Calculated properties

Within DFT-HSE06, Mg4Te7O [R3, No. 146] (remark: doubtful: it includes the strain energy of another functional's geometry) is found to have a MgO2–MgTe2 mixing energy (Pa-3 endmembers as reference) of 61.69 meV atom⁻¹. Within DFT (LDA), Mg4TeO7 [R3, No. 146] (remark: doubtful: the cell and its end members may not have kept one structure) is found to have a MgO2–MgTe2 mixing energy (Pa-3 endmembers as reference) of 251.1 meV atom⁻¹.